First-principles data

Calculations on orthorhombic Al1 Fe1 Si2 [Cmce, orthorhombic] with r2SCAN yield a net magnetic moment μ of 0.00 μ_B/atom.